Simulation summary

When the etch step (*O)2SiF2 + COF2(g) → (*O)SiF3 + *OCOF (COF2 breaking the Si-O back bond) on α-quartz SiO₂(0001) with a geminal silanol density of 9.7 nm⁻² (cell area 1.44 nm²) is calculated with HSE06-D3(BJ)//r2SCAN+rVV10, the calculated thin-slab bandgap (before the etch step, surface states included) is 7.41 eV, the energy of the highest occupied state of the initial slab, referenced to vacuum is -9.11 eV, the energy of the lowest unoccupied state of the initial slab, referenced to vacuum is -1.70 eV and the calculated energy gap Eg of the thin slab with its surface states after reaction, before product desorption is 7.37 eV.

We ran HSE06-D3(BJ)//r2SCAN+rVV10 on the etch step (*Si)3Si• + ClF3(g) → (*Si)3SiF + ClF2(g) (the dangling bond taking F from ClF3) on hydrogen-terminated silicon (111) with one Si-H bond per top-layer atom (cell area 1.15 nm²) (remark: its k-points omit Γ, so the gap may be too wide) and found that its calculated thin-slab bandgap (before the etch step, surface states included) is 1.49 eV, its energy of the highest occupied state of the initial slab, referenced to vacuum is -5.30 eV and its energy of the lowest unoccupied state of the initial slab, referenced to vacuum is -3.80 eV.

When the etch step (*N)2(*NH)SiF + H2O(g) → (*N)2SiF(OH)···*NH2 (H2O adding across the Si-N back bond (to *NH); biaxially strained by -2%) on NH₂/NH-terminated β-Si₃N₄(0001) (6.0 NH₂/nm², 6.0 NH/nm²) (cell area 1.44 nm²) is calculated with HSE06-D3(BJ)//r2SCAN+rVV10, the calculated thin-slab bandgap (before the etch step, surface states included) is 4.23 eV, the energy of the highest occupied state of the initial slab, referenced to vacuum is -4.98 eV, the energy of the lowest unoccupied state of the initial slab, referenced to vacuum is -0.75 eV, the calculated band gap of the thin slab at the transition state, including surface states is 4.27 eV and the calculated energy gap Eg of the thin slab with its surface states after reaction, before product desorption is 4.15 eV.